Simulation summary

When the (101) surface of Rh2CoSb (I4/mmm) (ending in half a plane of Sb over Rh) is calculated with DFT-r2SCAN, the isotropic surface stress f (tensile positive) is 2.7 N/m.

When TiTe$_{4}$ (001) (P4/mcc) (outermost layer a half layer of Te, subsurface Ti) is calculated with r2SCAN+rVV10, the isotropic surface stress f (tensile positive) is 0.0 N/m.

When KCeSiS$_{4}$ (011) (P2$_{1}$/m) (outermost layer KS, subsurface S) is calculated with r2SCAN+rVV10, the isotropic surface stress f (tensile positive) is 0.2 N/m.

When Fe$_{6}$Si (10$\bar{1}$7) (R$\bar{3}$m) (outermost layer Fe$_{6}$Si, subsurface Fe$_{6}$Si) is calculated with DFT-r2SCAN, the isotropic surface stress f (tensile positive) is 2.0 N/m.